r²SCAN+D3(BJ) run on AlCl3 (space group C2/m), isolated sheet, number of layers: 3 finished: hole effective mass mh* harmonically averaged over directions = 1.820 m_0
DFT-PBEsol run on YSc2AlN4 (space group C2/m) (remark: doubtful: the gap is so narrow that the bands may be inverted) finished: hole effective mass mh* harmonically averaged over directions = 0.394 m_0
WC run on α-MgCl2, isolated sheet, number of layers: 3 finished: hole effective mass mh* harmonically averaged over directions = 5.748 m_0
SCAN run on Al3BiO6 (space group R3) finished: hole effective mass mh* harmonically averaged over directions = 1.703 m_0
PBE+D3(BJ) run on Lu4Al3GaO12 (space group R3) finished: hole effective mass mh* harmonically averaged over directions = 1.779 m_0
PBE+D3 run on K2Na3Cl5 (space group I4/mmm) finished: hole effective mass mh* harmonically averaged over directions = 2.183 m_0
GLLB-SC run on WMoTe4 (space group Cm) finished: hole effective mass mh* harmonically averaged over directions = 1.484 m_0
DFT-PBEsol run on Hf3ZrS8, isolated sheet finished: hole effective mass mh* harmonically averaged over directions = 0.246 m_0
DFT-PBEsol run on HgZn3Te2Se2 (space group Cm) (remark: doubtful: the gap is so narrow that the bands may be inverted) finished: hole effective mass mh* harmonically averaged over directions = 0.110 m_0
rev-vdW-DF2 run on SnGeBi4Te8 (space group C2/m) finished: hole effective mass mh* harmonically averaged over directions = 0.089 m_0
DFT-PBEsol run on Mg3Al2Si3N8 (space group Pm) (remark: doubtful) finished: hole effective mass mh* harmonically averaged over directions = 1.376 m_0
rev-vdW-DF2 run on Hf2SSe3 (space group Pm), isolated sheet, number of layers: 3 finished: hole effective mass mh* harmonically averaged over directions = 0.190 m_0
optB88-vdW run on GeSb2S2Te2 (space group R3m) finished: hole effective mass mh* harmonically averaged over directions = 0.288 m_0, shear modulus (VRH average) = 19.26 GPa, polycrystalline Young's modulus (Hill) = 49.78 GPa, elastic stiffness constant C11 = 78.43 GPa, elastic stiffness constant C12 = 27.91 GPa
DFT (r2SCAN) run on Al4N3F3 (space group C2) finished: hole effective mass mh* harmonically averaged over directions = 2.039 m_0
BLYP run on MgZn4SSe4 (space group R3m) finished: hole effective mass mh* harmonically averaged over directions = 0.327 m_0
DFT-PBE run on BaSrTi2O6 (space group Fm-3m) (remark: doubtful) finished: hole effective mass mh* harmonically averaged over directions = 1.129 m_0
PBE+D3(BJ) run on ZrMo2O8 (space group P-3m1), isolated sheet, 1L nanosheet (remark: doubtful) finished: hole effective mass mh* harmonically averaged over directions = 5.828 m_0
DFT-PBEsol run on InAlP2 (space group P3m1) finished: hole effective mass mh* harmonically averaged over directions = 0.330 m_0
DFT (r2SCAN) run on GaAl2P2As (space group Imm2) finished: hole effective mass mh* harmonically averaged over directions = 0.297 m_0
DFT-PBEsol run on Cd4SSeTe2 (space group Pmm2) finished: hole effective mass mh* harmonically averaged over directions = 0.132 m_0, shear modulus (VRH average) = 14.69 GPa, polycrystalline Young's modulus (Hill) = 39.99 GPa
PBE+D3 run on 2H-SnS2 finished: hole effective mass mh* harmonically averaged over directions = 0.684 m_0
PBE+D3(BJ) run on Sn5S3Se7 (space group Cm), isolated sheet, 1L nanosheet finished: hole effective mass mh* harmonically averaged over directions = 0.333 m_0
rSCAN run on LiBiO3 (space group R-3) finished: hole effective mass mh* harmonically averaged over directions = 3.042 m_0
DFT (LDA) run on ScInGa2O6 (space group R3) (remark: doubtful) finished: hole effective mass mh* harmonically averaged over directions = 1.874 m_0